| Formula | Space group | System | Method | Atomic volume [Å³ per atom] |
|---|---|---|---|---|
| MgTaN2 | Pnnm | spin polarization neglected | r²SCAN | 10.3 |
| PO2 | P21/m | - | r2SCAN+rVV10 | 12.5 |
| La2Ni2Se5 | P42/m | - | r2SCAN+rVV10 | 24.1 |
| NiAuSn2Bi4 | C2/m | - | r2SCAN+rVV10 | 27.6 |
| AlSiTe3 | P-31m | - | SCAN | 30.1 |
| CaCuAs | P-6m2 | - | r²SCAN | 20.1 |
| SrScF5 | P-1 | - | r²SCAN | 13.9 |
| AuWSe3 | C2/m | - | r2SCAN+rVV10 | 22.2 |
| NaSrNbVO6 | P21 | - | r²SCAN | 11.8 |
| La2NbO5 | P4/m | - | r²SCAN | 15.6 |
| KLaNiN2 | R-3m | - | r²SCAN | 22.0 |
| SnMo2Se5 | P312 | - | r2SCAN+rVV10 | 23.1 |